DFT (r2SCAN) run on Y4Si3 (#220) finished: nearest-neighbour Y–Si distance = 2.88 Å
DFT (r2SCAN) run on BiMgF6 (#163) finished: nearest-neighbour Mg–F distance = 1.99 Å, nearest-neighbour Bi–F distance = 2.14 Å
DFT (r2SCAN) run on Fe4SnP12 (#204) finished: nearest-neighbour Fe–P distance = 2.27 Å, nearest-neighbour Sn–P distance = 3.00 Å
r²SCAN+rVV10 run on Rb2SnAs2S6 (#147) finished: nearest-neighbour As–S distance = 2.25 Å, nearest-neighbour Sn–S distance = 2.58 Å, nearest-neighbour Rb–S distance = 3.38 Å
r²SCAN+rVV10 run on Rb2TaSCl5 (I4mm) finished: nearest-neighbour Ta–S distance = 2.20 Å, nearest-neighbour Ta–Cl distance = 2.40 Å, nearest-neighbour Rb–S distance = 3.47 Å
DFT (r2SCAN) run on Sc2RuSi2 (#12) finished: nearest-neighbour Ru–Si distance = 2.34 Å, shortest Si–Si distance = 2.43 Å, nearest-neighbour Sc–Si distance = 2.76 Å
r²SCAN+rVV10 run on C12H14N2 (#4) finished: nearest-neighbour H–N distance = 1.03 Å, nearest-neighbour C–H distance = 1.08 Å, nearest-neighbour C–N distance = 1.34 Å, shortest C–C distance = 1.39 Å
r²SCAN+U+rVV10 run on Fr2VBr6 (#139) finished: nearest-neighbour V–Br distance = 2.49 Å, nearest-neighbour Fr–Br distance = 3.77 Å
r²SCAN+rVV10 run on Tl3Y2BiSe6 (#12) finished: nearest-neighbour Y–Se distance = 2.87 Å, nearest-neighbour Bi–Se distance = 2.94 Å, nearest-neighbour Tl–Se distance = 3.24 Å
DFT (r2SCAN) run on Pt12GaSn3 (#123) finished: nearest-neighbour Pt–Ga distance = 2.75 Å, shortest Pt–Pt distance = 2.75 Å, nearest-neighbour Pt–Sn distance = 2.83 Å
r²SCAN+U run on Ba3Fe2IrO9 (#164) finished: nearest-neighbour Fe–O distance = 1.93 Å, nearest-neighbour Ir–O distance = 1.95 Å, nearest-neighbour Ba–O distance = 2.84 Å
r²SCAN+rVV10 run on Tl3Ce2PaS6 (#12) finished: nearest-neighbour Pa–S distance = 2.77 Å, nearest-neighbour Ce–S distance = 2.87 Å, nearest-neighbour Tl–S distance = 3.22 Å
DFT (r2SCAN) run on NbMn12 (#119) finished: shortest Mn–Mn distance = 2.46 Å, nearest-neighbour Nb–Mn distance = 2.99 Å
DFT (r2SCAN) run on Ba2ZnSi2 (C2/m) finished: shortest Si–Si distance = 2.40 Å, nearest-neighbour Zn–Si distance = 2.56 Å, nearest-neighbour Ba–Si distance = 3.29 Å, nearest-neighbour Ba–Zn distance = 3.37 Å
DFT (r2SCAN) run on CsTlRhF6 (#149) finished: nearest-neighbour Rh–F distance = 1.93 Å, nearest-neighbour Tl–F distance = 2.61 Å, nearest-neighbour Cs–F distance = 3.01 Å
r²SCAN+rVV10 run on Hg2In2PaI6 (C2/m) finished: nearest-neighbour Pa–I distance = 3.02 Å, nearest-neighbour In–I distance = 3.36 Å, nearest-neighbour Hg–I distance = 3.66 Å